Calculated properties

Q: What does r2SCAN+rVV10 give for C12H12AgK5N2O22S4 (P-1)?
A: The C11 is 41.5 GPa, the C12 is 18.2 GPa, the C13 is 15.4 GPa, the C22 is 54.8 GPa, the C23 is 28.4 GPa and the C33 is 61.3 GPa.

Task: estimate the DFT-r2SCAN result for LuNi (Pnma).
Answer: Lu-5d N(E_F) per eV per Lu atom 0.60, Lu-4f N(E_F) per eV per Lu atom 0.003 and Ni-3d N(E_F) per eV per Ni atom 0.30

Task: estimate the DFT-r2SCAN result for Mg2RuGe2 (C2/m).
Answer: 4d orbital population per Ru atom (occupied states) 7.7, centre of gravity of the occupied Ru 4d states with respect to the Fermi energy -2.40 eV, 4s orbital population per Ge atom (occupied states) 1.5, centre of gravity of the occupied Ge 4s states with respect to the Fermi energy -8.98 eV, 4p orbital population per Ge atom (occupied states) 3.4 and centre of gravity of the occupied Ge 4p states with respect to the Fermi energy -3.40 eV

Task: estimate the DFT-r2SCAN result for TlAg2PO4 (I222).
Answer: 3p orbital population per P atom (occupied states) 1.1, occupied P 3p band centre relative to the VBM -6.13 eV, 2p orbital population per O atom (occupied states) 5.0 and occupied O 2p band centre relative to the VBM -3.95 eV

Task: estimate the DFT-r2SCAN result for FeNi2Cu (Pmmm).
Answer: electric field gradient (EFG) V_zz at iron nuclei -1.88 ×10²¹ V/m², EFG asymmetry parameter η at the Fe site 0.90, electric field gradient (EFG) V_zz at nickel nuclei 0.27 ×10²¹ V/m², EFG asymmetry parameter η at the Ni site 0.06, magnitude of the Ni quadrupole coupling constant 1.07 MHz and highest-frequency Ni NQR line 0.536 MHz

Task: estimate the r2SCAN+rVV10 result for Tl2Bi2USe6 (C2/m).
Answer: energy above the convex hull 20 meV atom⁻¹, atomization energy per atom 3.67 eV per atom, mass density 7.34 g cm⁻³ and spin-orbit-corrected formation energy per atom -0.681 eV per atom

Task: estimate the DFT-r2SCAN result for Ba2Sn3Ge2 (C2/m).
Answer: B_0 36 GPa

Task: estimate the r2SCAN+U+rVV10 result for cesium tetrachlorochromate(II) (I4/mmm).
Answer: free-carrier plasma energy without interband screening 1.30 eV, unscreened plasma energy (minimum over polarisation directions) 0.10 eV, lowest bulk plasmon energy 0.68 eV, onset of interband transitions 0.69 eV, spectral width of the transmission window above the plasmon 0.01 eV and solar absorptance of an opaque sample 91 %

Q: What does DFT-r2SCAN give for CaCo2B2N (I4/mmm)?
A: The volume-specific absorption cross-section σ_abs/V of a small sphere in H₂O (400–700 nm) is 19 μm²/μm³ and the volume-specific absorption cross-section σ_abs/V of a small sphere in H₂O (700–1350 nm) is 5.5 μm²/μm³.

Q: What does DFT-r2SCAN give for GdNpO4 (P4/mmm)?
A: The gadolinium site moment is 6.87 Bohr magnetons, the neptunium site moment is 1.94 Bohr magnetons and the oxygen site moment is -0.05 Bohr magnetons.

Q: What does DFT-r2SCAN give for TiAgB (P-3m1)?
A: The electric field gradient (EFG) V_zz at titanium nuclei is 2.69 ×10²¹ V/m², the EFG asymmetry parameter η at the Ti site is 0.00, the magnitude of the Ti quadrupole coupling constant is 16.1 MHz, the highest-frequency Ti NQR line is 3.45 MHz, the electric field gradient (EFG) V_zz at silver nuclei is 0.78 ×10²¹ V/m² and the EFG asymmetry parameter η at the Ag site is 0.00.

Task: estimate the DFT-r2SCAN result for WPt2Zn (P4/mmm).
Answer: ⟨ε_2^inter⟩ (800–2500 nm) 41